We ran r²SCAN+U on orthorhombic Li2NiO2 and found that its highest polar longitudinal frequency is 741 cm-1.
When electron transport in hexagonal indium zinc sulfide (#164) is calculated with r²SCAN with spin–orbit coupling (remark: The undoped crystal's own electrons and holes change the coefficient by 10 μV/K or more up to 10¹⁸ per cm³ at 600 K and up to 10¹⁹ at 900 K, and the second set's often at heavier doping and lower temperature too. Those values hang on the gap, and on giving electrons and holes the same relaxation time. r2SCAN usually makes a gap too narrow. HSE06 gives these bands a gap of 1.00 eV), the Seebeck coefficient at 300 K (doping 1e+18 per cm³) is -313 μV/K, the Seebeck coefficient at 300 K (doping 1e+19 per cm³) is -139 μV/K and the Seebeck coefficient at 300 K (doping 1e+20 per cm³) is -30 μV/K.
When Ba2CuScO4 (#123) is calculated with DFT-r2SCAN, the strongest infrared line is 294 cm-1, the strongest infrared line's intensity is 1767 km/mol, the total infrared intensity is 6475 km/mol and the highest polar longitudinal frequency is 728 cm-1.
We ran HSE06 with spin–orbit coupling on electrons in Ag2CdSiSe4 (I-42m) and found that its highest power factor over relaxation time (300 K) is 1.5 ×10¹⁰ W/(m K² s), its highest power factor over relaxation time (600 K) is 4.1 ×10¹⁰ W/(m K² s) and its highest power factor over relaxation time (900 K) is 7.4 ×10¹⁰ W/(m K² s).